DFT results

Formula	Case	Functional	Remark	Rice-Wang ΔW_sep per solute, most favorable free-surface site on either side of the fracture (< 0 embrittling) [eV]
Ar at the Σ3 (111)[1-10] symmetric tilt grain boundary in bcc Mo	one solute atom per 0.69 nm²	PBEsol	only its sign in r2SCAN was checked against measurements	-6.27
fcc Cu Σ7 (321)[-111] symmetrical tilt boundary containing F	Γ = 1/0.96 atoms/nm²	RPBE	only its sign in r2SCAN was checked against measurements	-1.70